DFT results

Task: estimate the DFT-PBE result for Li₃Ag intermetallic (Fm-3m, #225) (remark: doubtful: the cell and its end members may not have kept one structure).
Answer: alloy formation energy referenced to the Im-3m phases of lithium and silver -150.0 meV per atom